GeSi₁₁ (Pmm2, No. 25), +3% strain along [010], no Poisson relaxation by MACE-MPA-0 (machine-learned potential) -> strain energy 8.734 meV atom⁻¹, uniaxial stress (+ tensile, − compressive) 4.408 GPa
SnSi₃O₈ (C2, No. 5), (001) plane strained biaxially by -2% by DFT (PBE) -> strain energy 2.118 meV atom⁻¹, half-trace of the in-plane stress tensor (compression negative) -0.773 GPa
W₄S₃Se₂Te₃ (Pm, No. 6), under biaxial strain of +3% in the (001) plane, other dimensions fixed by optB88-vdW -> strain energy 25.48 meV atom⁻¹, half-trace of the in-plane stress tensor (compression negative) 5.333 GPa
rhombohedral TiBaO₃, (0001) plane strained biaxially by +1.5% by DFT (PBE) -> strain energy 4.601 meV atom⁻¹, half-trace of the in-plane stress tensor (compression negative) 3.781 GPa
GaN, -0.5% axial strain in the [0001] direction by DFT (PBEsol) -> strain energy 0.424 meV atom⁻¹
Ti₃C₂Si MAX phase, (112̄0) plane strained biaxially by +1.5% by PET-MAD-S 1.6 (machine-learned potential) -> strain energy 6.067 meV atom⁻¹, half-trace of the in-plane stress tensor (compression negative) 5.278 GPa
WCu₂S₄, two-dimensional structure, +4% equibiaxial in-plane strain by rev-vdW-DF2 -> strain energy 23.25 meV atom⁻¹, average in-plane stress (tensile positive) 2.015 N/m
C14 Laves phase Fe₂Nb, +0.75% [0001]/[11̄00] shear strain by MEAM (force field) -> strain energy 0.141 meV atom⁻¹, shear stress component 0.448 GPa
Pb4Zn2SeTe5 (Pm), -2.4% biaxial strain in the (010) plane, other dimensions held by PET-MAD-S 1.6 (machine-learned potential) -> strain energy 7.868 meV atom⁻¹, half-trace of the in-plane stress tensor (compression negative) -1.655 GPa
Zn₃MgO₄ (P3m1, No. 156), (0001) plane strained biaxially by -0.5% by PBEsol+D3 -> strain energy 0.473 meV atom⁻¹, half-trace of the in-plane stress tensor (compression negative) -1.276 GPa
Ni₂PdPtGe₄ (Pm, No. 6), (001) plane strained biaxially by -2% by PET-OMat-S (machine-learned potential) -> strain energy 6.708 meV atom⁻¹, half-trace of the in-plane stress tensor (compression negative) -3.565 GPa
skutterudite IrSb₃, +1.6% strain along [111], no Poisson relaxation by DFT (PBEsol) -> strain energy 3.589 meV atom⁻¹, uniaxial stress (+ tensile, − compressive) 2.873 GPa